Benchmark for NH4IO4 (I41/a)

Density: experiment: 3.056 g/cm³ (tetragonal, 291 K); 3.06 g/cm³ | calculated: HSE06+D3 3.12 g/cm³; r2SCAN+D4 3.14 g/cm³
Formation energy: experiment: -339 kJ/mol, or -0.351 eV/atom (formation enthalpy) | calculated: r2SCAN+D4 -0.421 eV/atom; HSE06+D3 -0.387 eV/atom